Simulation summary

GaAl4As5 (I-4m2) by DFT (PBEsol) (remark: without LO-TO splitting) -> highest-frequency Γ mode without LO–TO splitting 386 1/cm
BaPbHgO2Br2 (Cm) by MACE-MPA-0+D3(BJ) (machine-learned potential) (remark: without LO-TO splitting) -> highest-frequency Γ mode without LO–TO splitting 521 1/cm
WFe$_{2}$Ni (I-4m2) by SevenNet-l3i5 (machine-learned potential) (remark: without LO-TO splitting) -> highest-frequency Γ mode without LO–TO splitting 262 1/cm
In5N2P3 (Cm) by DFT (PBEsol) (remark: without LO-TO splitting) -> highest-frequency Γ mode without LO–TO splitting 517 1/cm